tetragonal YC2 (I4/mmm), La substituting for Y, 1 in 8 by HSE12s → average DOS within approximately ±0.4 eV of the Fermi level 0.231 states/eV per atom
H1 S1 Se1 V1 (Pm) by MACE-MPA-0+D3(BJ) (machine-learned potential) → average volume per atom 14 Å³/atom
P1 Rh5 Zr1 (P4/mmm), neutral hydrogen interstitial (H$_{i}$), 28-atom cell by r2SCAN → average DOS within approximately ±0.4 eV of the Fermi level 0.624 states/eV per atom
ilmenite nickel(II) titanate (R$\bar{3}$), molybdenum substitutional on titanium (Mo$_{Ti}$), 25% Mo by SCAN (remark: not the ground state; doubtful) → total magnetic moment per cell 6 Bohr magnetons, maximum spin magnetic moment on a single atom 1.645 Bohr magnetons